Calculated properties

Within MACE-MPA-0 (machine-learned potential), hexagonal chromium(II) sulfide (CrS) (P6_3/mmc) (+1.2% biaxial strain in the (0001) plane) is found to have a strain energy of 2.082 meV/atom and an average in-plane normal stress (+ tensile, − compressive) of 1.840 GPa.
Within DFT (r2SCAN), KNbS3 (Amm2) (-2.4% uniaxial strain along [001]) (remark: doubtful: it relaxed to a cell whose proportions differ from the given one's by over 8%) is found to have a strain energy of 0.889 meV/atom and a uniaxial stress σ (positive in tension) of -0.337 GPa.
Within MACE-MPA-0 (machine-learned potential), ilmenite nickel(II) titanate (R-3) (-1% uniaxial strain along [0001]) is found to have a strain energy of 0.665 meV/atom and a uniaxial stress σ (positive in tension) of -2.031 GPa.
Pt7Cu (Fm-3m) (+1% uniaxial strain along [111]) was studied in PET-OMAD-S (machine-learned potential), where its strain energy equals 1.064 meV/atom and its uniaxial stress σ (positive in tension) equals 2.309 GPa.